DFT results

Within r²SCAN+rVV10, WF6 adsorbed on the β-Si3N4(0001) surface bearing 6.0 F and 6.0 NH groups per nm² (not dissociated, surface concentration 0.67E14 cm-2) is found to have a shortest nonbonded distance from adsorbate W to surface F of 3.57 Å and a largest change in W-F bond length on adsorption of 0.017 Å.